| compound | system | functional | remark | shortest bond from adsorbate Mo to surface Mo [Å] | shortest bond from adsorbate N to surface Mo [Å] | shortest bond from adsorbate C to surface Mo [Å] | longest C-C bond length within the adsorbate [Å] | longest Mo-N bond length within the adsorbate [Å] | longest C-N bond length within the adsorbate [Å] |
|---|---|---|---|---|---|---|---|---|---|
| Mo((CH3)3CN)2(N(CH3)2)2 adsorbed on Mo(110) precovered with 3.4 C2H5 per nm² | surface cell area 1.75 nm² | rev-vdW-DF2 | the layer rearranges into a higher form than its reference, and a lower one may exist | 2.66 | 1.99 | 2.64 | 1.56 | 2.16 | 1.50 |